First-principles data

According to ωB97M-V//ωB97X-D3(BJ), the protolytic elimination of HCl from MoCl4 + HCOOH to form Mo(HCOO)Cl3 in the gas phase has an Eckart tunneling coefficient of the highest-lying transition state at 100 °C of 1, an Eckart tunneling coefficient of the highest-lying transition state at 200 °C of 1, an Eckart tunneling coefficient of the highest-lying transition state at 300 °C of 1 and an Eckart tunneling coefficient of the highest-lying transition state at 400 °C of 1.

According to ωB97M-V//ωB97X-D3(BJ), the protolytic elimination of HCl from SnCl4 + HI to form SnCl3I in the gas phase has an Eckart tunneling coefficient of the highest-lying transition state at 100 °C of 1.4, an Eckart tunneling coefficient of the highest-lying transition state at 200 °C of 1.2, an Eckart tunneling coefficient of the highest-lying transition state at 300 °C of 1.2 and an Eckart tunneling coefficient of the highest-lying transition state at 400 °C of 1.1.

According to ωB97M-V//ωB97X-D3(BJ), the gas-phase oxidative addition RhCl(CO)2 + H2O → RhH(OH)Cl(CO)2 has an Eckart tunneling coefficient of the highest-lying transition state at 100 °C of 2.1, an Eckart tunneling coefficient of the highest-lying transition state at 200 °C of 1.6, an Eckart tunneling coefficient of the highest-lying transition state at 300 °C of 1.3 and an Eckart tunneling coefficient of the highest-lying transition state at 400 °C of 1.2.

At the ωB97M-V//ωB97X-D3(BJ) level, the gas-phase reaction Hf(N(CH3)2)3Cp + SiH3NHSiH3 → Hf(N(SiH3)2)(N(CH3)2)3 + CpH (second reactant: a molecular model of an imide bridge; surface modeled: silicon nitride) shows an Eckart tunneling coefficient of the highest-lying transition state at 100 °C of 3, an Eckart tunneling coefficient of the highest-lying transition state at 200 °C of 1.9, an Eckart tunneling coefficient of the highest-lying transition state at 300 °C of 1.5 and an Eckart tunneling coefficient of the highest-lying transition state at 400 °C of 1.4.

At the ωB97M-V//ωB97X-D3(BJ) level, the gas-phase oxidative addition RhCl(PF3)2 + CH4 → RhH(CH3)Cl(PF3)2 shows an Eckart tunneling coefficient of the highest-lying transition state at 100 °C of 1.4, an Eckart tunneling coefficient of the highest-lying transition state at 200 °C of 1.2, an Eckart tunneling coefficient of the highest-lying transition state at 300 °C of 1.1 and an Eckart tunneling coefficient of the highest-lying transition state at 400 °C of 1.1.

According to ωB97M-V//ωB97X-D3(BJ), the gas-phase formation of SiH2ClSiCl3 and HCl from SiH2Cl2 and SiHCl3 by silylation has an Eckart tunneling coefficient of the highest-lying transition state at 100 °C of 2, an Eckart tunneling coefficient of the highest-lying transition state at 200 °C of 1.5, an Eckart tunneling coefficient of the highest-lying transition state at 300 °C of 1.3 and an Eckart tunneling coefficient of the highest-lying transition state at 400 °C of 1.2.

At the ωB97M-V//ωB97X-D3(BJ) level, the gas-phase reaction HfCpCl3 + SiH3OH → Hf(OSiH3)Cl3 + CpH (second reactant: a molecular model of a lone silanol, in its smallest model; surface modeled: silica) shows an Eckart tunneling coefficient of the highest-lying transition state at 100 °C of 2.7, an Eckart tunneling coefficient of the highest-lying transition state at 200 °C of 1.8, an Eckart tunneling coefficient of the highest-lying transition state at 300 °C of 1.5 and an Eckart tunneling coefficient of the highest-lying transition state at 400 °C of 1.3.

At the ωB97M-V//ωB97X-D3(BJ) level, the vapor-phase abstraction reaction of IrCl3 with hydrogen atoms producing IrCl2 and HCl shows an Eckart tunneling coefficient of the highest-lying transition state at 100 °C of 1, an Eckart tunneling coefficient of the highest-lying transition state at 200 °C of 1, an Eckart tunneling coefficient of the highest-lying transition state at 300 °C of 1 and an Eckart tunneling coefficient of the highest-lying transition state at 400 °C of 1.

According to ωB97M-V//ωB97X-D3(BJ), the gas-phase protolysis RhF6 + HI → RhF5I + HF has a Eckart tunneling factor at the highest transition state (100 °C, quartet path) of 1, a Eckart tunneling factor at the highest transition state (200 °C, quartet path) of 1, a Eckart tunneling factor at the highest transition state (300 °C, quartet path) of 1 and a Eckart tunneling factor at the highest transition state (400 °C, quartet path) of 1.

According to ωB97M-V//ωB97X-D3(BJ), the gas-phase oxidative addition Ru(chd)(CO)2 + CH4 → RuH(CH3)(chd)(CO)2 (chd: 1,3-cyclohexadiene) has an Eckart tunneling coefficient of the highest-lying transition state at 100 °C of 1.4, an Eckart tunneling coefficient of the highest-lying transition state at 200 °C of 1.3, an Eckart tunneling coefficient of the highest-lying transition state at 300 °C of 1.2 and an Eckart tunneling coefficient of the highest-lying transition state at 400 °C of 1.1.

According to ωB97M-V//ωB97X-D3(BJ), the gas-phase formation of Zr(SiH3)Cl3 and HCl from ZrCl4 and SiH4 by silylation has an Eckart tunneling coefficient of the highest-lying transition state at 100 °C of 1.1, an Eckart tunneling coefficient of the highest-lying transition state at 200 °C of 1, an Eckart tunneling coefficient of the highest-lying transition state at 300 °C of 1 and an Eckart tunneling coefficient of the highest-lying transition state at 400 °C of 1.

At the ωB97M-V//ωB97X-D3(BJ) (ωB97X-V for some structures) level, the gas-phase ligand exchange MoF5 + Si2H6 → MoHF4 + SiH3SiH2F shows an Eckart tunneling coefficient of the highest-lying transition state at 100 °C of 1.1, an Eckart tunneling coefficient of the highest-lying transition state at 200 °C of 1, an Eckart tunneling coefficient of the highest-lying transition state at 300 °C of 1 and an Eckart tunneling coefficient of the highest-lying transition state at 400 °C of 1.

According to ωB97M-V//ωB97X-D3(BJ) (ωB97X-V for some structures), the gas-phase ligand exchange MoF6 + AlI3 → MoF5I + AlFI2 has an Eckart tunneling coefficient of the highest-lying transition state at 100 °C of 1, an Eckart tunneling coefficient of the highest-lying transition state at 200 °C of 1, an Eckart tunneling coefficient of the highest-lying transition state at 300 °C of 1 and an Eckart tunneling coefficient of the highest-lying transition state at 400 °C of 1.

At the ωB97M-V//ωB97X-D3(BJ) level, the gas-phase protolysis WH2Cp2 + HCOOH → WH2(HCOO)Cp + CpH shows an Eckart tunneling coefficient of the highest-lying transition state at 100 °C of 1, an Eckart tunneling coefficient of the highest-lying transition state at 200 °C of 1, an Eckart tunneling coefficient of the highest-lying transition state at 300 °C of 1 and an Eckart tunneling coefficient of the highest-lying transition state at 400 °C of 1.

According to ωB97M-V//ωB97X-D3(BJ), the vapor-phase abstraction reaction of SiH2I2 with hydrogen atoms producing SiH2I and HI has an Eckart tunneling coefficient of the highest-lying transition state at 100 °C of 1, an Eckart tunneling coefficient of the highest-lying transition state at 200 °C of 1, an Eckart tunneling coefficient of the highest-lying transition state at 300 °C of 1 and an Eckart tunneling coefficient of the highest-lying transition state at 400 °C of 1.

At the ωB97M-V//ωB97X-D3(BJ) level, the gas-phase ligand exchange Ir(MeCp)(chd) + AlCl3 → Ir(chd)Cl + Al(MeCp)Cl2 (chd: 1,3-cyclohexadiene) shows an Eckart tunneling coefficient of the highest-lying transition state at 100 °C of 1, an Eckart tunneling coefficient of the highest-lying transition state at 200 °C of 1, an Eckart tunneling coefficient of the highest-lying transition state at 300 °C of 1 and an Eckart tunneling coefficient of the highest-lying transition state at 400 °C of 1.